According to r2SCAN, cubic ZnCd₃Te₄ (#221) has a density of 6.985 g/cm3, a mean NN distance of 3.005 Å, a lattice parameter along the a axis of 6.010 Å and an average Zn-site bond length (6 nearest neighbors) of 3.005 Å.